First-principles data

amorphous indium gallium zinc oxide with an atomic ratio of In:Ga:Zn = 1:1:2, Zn atom (bonded to 3 O; to 4 O without the defect; 2.50 Å from the defect) at an O vacancy holding two H (charge +2; as one H on metal and a hydroxyl; the missing O was bonded to 1 Ga and 2 Zn; nearest metals Ga at 1.9 Å, Zn at 2.0 Å, Zn at 2.5 Å, Ga at 3.3 Å and Zn at 3.4 Å); r2SCAN meta-GGA (remark: not checked against measurements; a learned potential made the glass; without the cell's charged background, about 0.2 eV higher per unit of positive charge; with the core hole its sign may differ); initial-state ΔBE(Zn 1s) vs. the Zn mean in the defect-free film: 1.42 eV; initial-state zinc 1s core-electron binding energy minus that of the same atom without the defect: 1.38 eV
amorphous gallium-zinc oxide (1:5 Ga:Zn), Zn atom (bonded to 4 O; 2.96 Å from the defect) at an O vacancy (charge +2; the missing O was bonded to 2 Ga and 1 Zn; nearest metals Zn at 2.3 Å, Ga at 2.9 Å, Ga at 2.9 Å, Zn at 3.0 Å and Zn at 3.2 Å); r2SCAN meta-GGA (remark: not checked against measurements; a learned potential made the glass; includes a lasting rearrangement of the glass; without the cell's charged background, about 0.2 eV higher per unit of positive charge; with the core hole its sign may differ); initial-state ΔBE(Zn 1s) vs. the Zn mean in the defect-free film: 0.18 eV; initial-state zinc 1s core-electron binding energy minus that of the same atom without the defect: -0.25 eV
amorphous In-Ga-Zn oxide (In:Ga:Zn = 1:1:4), Zn atom (with a share of the trapped electrons; neighbours O at 2.01, 2.02 and 2.03 Å; nearest metal Zn at 2.59 Å; 4.01 Å from the defect) at interstitial H (charge -1; as a hydroxyl; nearest metals Zn at 2.3 Å, Zn at 2.5 Å, Zn at 2.5 Å, Zn at 2.6 Å and Ga at 2.9 Å); r2SCAN meta-GGA (remark: not checked against measurements; a learned potential made the glass; it may ionize in a larger cell; metals trap two of the electrons, and in HSE06 such forms are almost never as stable as charge +1; includes a lasting rearrangement of the glass; without the cell's charged background, about 0.2 eV higher per unit of positive charge; with the core hole its sign may differ); initial-state ΔBE(Zn 1s) vs. the Zn mean in the defect-free film: 0.74 eV; initial-state zinc 1s core-electron binding energy minus that of the same atom without the defect: 0.57 eV
amorphous gallium-zinc oxide (1:1 Ga:Zn), Zn atom (bonded to 4 O; 3.99 Å from the defect) at an O vacancy (charge +2; the missing O was bonded to 2 Ga and 1 Zn; nearest metals Ga at 1.9 Å, Zn at 2.0 Å, Ga at 2.7 Å, Ga at 3.3 Å and Zn at 3.4 Å); r2SCAN meta-GGA (remark: not checked against measurements; a learned potential made the glass; without the cell's charged background, about 0.2 eV higher per unit of positive charge; with the core hole its sign may differ); initial-state ΔBE(Zn 1s) vs. the Zn mean in the defect-free film: -0.58 eV; initial-state zinc 1s core-electron binding energy minus that of the same atom without the defect: 0.03 eV
amorphous indium-zinc oxide (1:5 In:Zn), Zn atom (bonded to 4 O; 3.11 Å from the defect) at an O vacancy holding one H (charge +1; as H on metal; the missing O was bonded to 4 Zn; nearest metals Zn at 1.9 Å, Zn at 2.0 Å, Zn at 2.1 Å, Zn at 3.1 Å and Zn at 3.1 Å); r2SCAN meta-GGA (remark: not checked against measurements; a learned potential made the glass; without the cell's charged background, about 0.2 eV higher per unit of positive charge; with the core hole its sign may differ); initial-state ΔBE(Zn 1s) vs. the Zn mean in the defect-free film: -0.34 eV; initial-state zinc 1s core-electron binding energy minus that of the same atom without the defect: -0.15 eV
amorphous In-Ga-Zn oxide (In:Ga:Zn = 2:1:3), Zn atom (bonded to 4 O; 2.61 Å from the defect) (the higher in shift of 2 such) at an O vacancy holding two H (charge +2; as one H on metal and a hydroxyl; the missing O was bonded to 3 In and 1 Zn; nearest metals In at 2.0 Å, Zn at 2.3 Å, In at 2.4 Å, In at 2.8 Å and Zn at 2.8 Å); r2SCAN meta-GGA (remark: not checked against measurements; a learned potential made the glass; without the cell's charged background, about 0.2 eV higher per unit of positive charge; with the core hole its sign may differ); initial-state ΔBE(Zn 1s) vs. the Zn mean in the defect-free film: 0.01 eV; initial-state zinc 1s core-electron binding energy minus that of the same atom without the defect: 0.15 eV
amorphous gallium-zinc oxide (1:2 Ga:Zn), Zn atom (bonded to 4 O; 3.98 Å from the defect) at an O vacancy holding two H (charge 0; as two H on metals; the missing O was bonded to 1 Ga and 3 Zn; nearest metals Ga at 1.7 Å, Zn at 2.2 Å, Zn at 2.4 Å, Zn at 2.5 Å and Zn at 3.3 Å); r2SCAN meta-GGA (remark: not checked against measurements; a learned potential made the glass; includes a lasting rearrangement of the glass; with the core hole its sign may differ); initial-state ΔBE(Zn 1s) vs. the Zn mean in the defect-free film: 0.26 eV; initial-state zinc 1s core-electron binding energy minus that of the same atom without the defect: 0.13 eV
amorphous indium-zinc oxide (1:2 In:Zn), Zn atom (bonded to 3 O; to 4 O without the defect; 1.63 Å from the defect) at an O vacancy (charge 0; the missing O was bonded to 4 Zn; nearest metals Zn at 1.4 Å, Zn at 1.6 Å, Zn at 1.7 Å, Zn at 2.3 Å and Zn at 3.1 Å); r2SCAN meta-GGA (remark: not checked against measurements; a learned potential made the glass; with the core hole its sign may differ); initial-state ΔBE(Zn 1s) vs. the Zn mean in the defect-free film: 0.73 eV; initial-state zinc 1s core-electron binding energy minus that of the same atom without the defect: 0.81 eV
amorphous indium-zinc oxide (5:1 In:Zn), Zn atom (bonded to 4 O; 3.17 Å from the defect) at an O vacancy (charge +2; the missing O was bonded to 4 In; nearest metals In at 2.0 Å, In at 2.5 Å, In at 2.9 Å, In at 3.0 Å and Zn at 3.2 Å); r2SCAN meta-GGA (remark: not checked against measurements; a learned potential made the glass; includes a lasting rearrangement of the glass; without the cell's charged background, about 0.2 eV higher per unit of positive charge; with the core hole its sign may differ); initial-state ΔBE(Zn 1s) vs. the Zn mean in the defect-free film: -0.10 eV; initial-state zinc 1s core-electron binding energy minus that of the same atom without the defect: -0.20 eV
amorphous indium gallium zinc oxide with an atomic ratio of In:Ga:Zn = 2:3:1, Zn atom (bonded to 4 O; 3.35 Å from the defect) at an O vacancy with one H 5.5 Å away (charge +1; as H on metal; the missing O was bonded to 1 In and 2 Ga; the metals nearest to the vacant site are Ga at 1.8 Å, Ga at 2.1 Å, In at 2.3 Å, Ga at 2.8 Å and Ga at 3.3 Å); r2SCAN meta-GGA (remark: not checked against measurements; a learned potential made the glass; without the cell's charged background, about 0.2 eV higher per unit of positive charge; with the core hole its sign may differ); initial-state ΔBE(Zn 1s) vs. the Zn mean in the defect-free film: -0.09 eV; initial-state zinc 1s core-electron binding energy minus that of the same atom without the defect: -0.08 eV
amorphous In-Zn oxide (In:Zn = 1:3), Zn atom (bonded to 4 O; 2.99 Å from the defect) at two interstitial H from a split H2 (charge 0; as one H on metal and a hydroxyl; the metals nearest to either H are Zn at 1.6 Å, Zn at 2.3 Å, Zn at 2.4 Å, Zn at 2.4 Å and Zn at 2.6 Å); r2SCAN meta-GGA (remark: not checked against measurements; a learned potential made the glass; with the core hole its sign may differ); initial-state ΔBE(Zn 1s) vs. the Zn mean in the defect-free film: -0.14 eV; initial-state zinc 1s core-electron binding energy minus that of the same atom without the defect: -0.01 eV
amorphous Ga-Zn oxide (Ga:Zn = 2:1), Zn atom (bonded to 4 O; 2.49 Å from the defect) at interstitial H (charge -1; as a hydroxyl; nearest metals Ga at 2.4 Å, Zn at 2.5 Å, Ga at 2.7 Å, Zn at 2.8 Å and Ga at 2.9 Å); r2SCAN meta-GGA (remark: not checked against measurements; a learned potential made the glass; metals trap two of the electrons; includes a lasting rearrangement of the glass; without the cell's charged background, about 0.2 eV higher per unit of positive charge; with the core hole its sign may differ); initial-state ΔBE(Zn 1s) vs. the Zn mean in the defect-free film: -0.15 eV; initial-state zinc 1s core-electron binding energy minus that of the same atom without the defect: 0.45 eV
amorphous indium gallium zinc oxide with an atomic ratio of In:Ga:Zn = 4:1:1, Zn atom (bonded to 5 O; 3.63 Å from the defect) at an O vacancy with one H 2.6 Å away (charge -1; as H on metal; the missing O was bonded to 3 In and 1 Zn; the metals nearest to the vacant site are Ga at 1.7 Å, In at 1.7 Å, In at 2.5 Å, In at 2.9 Å and Zn at 3.2 Å); r2SCAN meta-GGA (remark: not checked against measurements; a learned potential made the glass; metals trap two of the electrons, and in HSE06 such forms are almost never as stable as charge +1; without the cell's charged background, about 0.2 eV higher per unit of positive charge; with the core hole its sign may differ); initial-state ΔBE(Zn 1s) vs. the Zn mean in the defect-free film: -0.08 eV; initial-state zinc 1s core-electron binding energy minus that of the same atom without the defect: 0.01 eV
amorphous indium gallium zinc oxide with an atomic ratio of In:Ga:Zn = 5:1:6, Zn atom (bonded to 4 O; 3.15 Å from the defect) at an O vacancy with one H 3.2 Å away (charge -1; as H on metal; the missing O was bonded to 1 In, 1 Ga and 1 Zn; the metals nearest to the vacant site are In at 1.7 Å, In at 2.0 Å, In at 2.3 Å, Zn at 2.3 Å and Zn at 3.7 Å); r2SCAN meta-GGA (remark: not checked against measurements; a learned potential made the glass; the structure isn't a minimum in HSE06; metals trap two of the electrons, and in HSE06 such forms are almost never as stable as charge +1; without the cell's charged background, about 0.2 eV higher per unit of positive charge; with the core hole its sign may differ); initial-state ΔBE(Zn 1s) vs. the Zn mean in the defect-free film: 0.42 eV; initial-state zinc 1s core-electron binding energy minus that of the same atom without the defect: -0.01 eV
amorphous indium-zinc oxide (2:1 In:Zn), Zn atom (bonded to 4 O; 3.00 Å from the defect) at interstitial H (charge -1; as H on metal; nearest metals Zn at 1.6 Å, Zn at 2.2 Å, Zn at 2.7 Å, In at 2.8 Å and Zn at 3.0 Å); r2SCAN meta-GGA (remark: not checked against measurements; a learned potential made the glass; usually not the lowest form at this charge; includes a lasting rearrangement of the glass; without the cell's charged background, about 0.2 eV higher per unit of positive charge; with the core hole its sign may differ); initial-state ΔBE(Zn 1s) vs. the Zn mean in the defect-free film: -0.11 eV; initial-state zinc 1s core-electron binding energy minus that of the same atom without the defect: -0.09 eV
amorphous In-Ga-Zn oxide (In:Ga:Zn = 2:1:2), Zn atom (bonded to 3 O; to 4 O without the defect; 1.46 Å from the defect) at an O vacancy (charge 0; the missing O was bonded to 1 In and 3 Zn; nearest metals Zn at 1.5 Å, In at 1.9 Å, Zn at 2.3 Å, Zn at 2.5 Å and Zn at 3.7 Å); r2SCAN meta-GGA (remark: not checked against measurements; a learned potential made the glass; with the core hole its sign may differ); initial-state ΔBE(Zn 1s) vs. the Zn mean in the defect-free film: 0.84 eV; initial-state zinc 1s core-electron binding energy minus that of the same atom without the defect: 0.87 eV